Computed values

At the HSE06+D3 level, a freestanding sheet of RhTeBr (P21/m) (4 layers thick) shows an energy of cleavage of 0.28 J m-2.
According to r²SCAN+rVV10, a freestanding sheet of Fe2Te (P-3m1) (2 layers thick) (remark: doubtful) has an energy of cleavage of 0.42 J m-2.
At the HSE06+D3 level, a sheet of SrH2S2 (P-3m1) (1 layer) shows an energy of cleavage of 0.20 J m-2.
According to HSE06+D3, a freestanding sheet of PdSnSe4 (C2/m) (1 monolayer) has an energy of cleavage of 0.31 J m-2.
At the r²SCAN+D3(BJ) level, a freestanding sheet of Hf4ZrSTe9 (Cm) (2 layers thick) shows an energy of cleavage of 0.36 J m-2.
According to rVV10, a freestanding sheet of SnAsTe3 (R3m) (1 monolayer) has an energy of cleavage of 0.50 J m-2.
According to rev-vdW-DF2, a freestanding sheet of Ta5S8 (C2/m) (1 monolayer) has an energy of cleavage of 0.44 J m-2.
According to MACE-MPA-0+D3(BJ) (machine-learned potential), a freestanding sheet of SnTeS4 (C2/m) (5 layers thick) has an energy of cleavage of 0.27 J m-2.
According to LDA, a sheet of Mo2SeS3 (Pm) (1 layer) has an energy of cleavage of 0.34 J m-2.
At the rVV10 level, a freestanding sheet of CuC4N2H4Cl2 (C2/m) (1 monolayer) shows an energy of cleavage of 0.38 J m-2.
At the r²SCAN+D3(BJ) level, a freestanding sheet of Ta2Cr2O11 (R-3m) (2 layers thick) shows an energy of cleavage of 0.39 J m-2.
At the r²SCAN+D3(BJ) level, a freestanding sheet of PdCuBr6 (C2/m) (2 layers thick) shows an energy of cleavage of 0.26 J m-2.
According to rVV10, a freestanding sheet of Hf4PtS10 (C2/m) (1 monolayer) has an energy of cleavage of 0.37 J m-2.
According to rVV10, a freestanding sheet of Si2Se (Cmcm) (3 layers thick) has an energy of cleavage of 0.39 J m-2.
According to rVV10, a freestanding sheet of MoTlOI4 (C2) (3 layers thick) (remark: not the ground state) has an energy of cleavage of 0.36 J m-2.
According to rVV10, a freestanding sheet of VTe2H (R3m) (1 monolayer) has an energy of cleavage of 0.45 J m-2.